Computed values

PBEsol run on ordered Sn0.25Si0.75O2 (Immm) finished: mean Si–neighbor distance (6 nearest neighbors) = 1.819 Å
PBEsol run on ordered Si0.25Ge0.75O2 (Immm) finished: mean Si–neighbor distance (6 nearest neighbors) = 1.809 Å
PBEsol run on ordered Sn0.75Si0.25O2 (Immm) finished: mean Si–neighbor distance (6 nearest neighbors) = 1.844 Å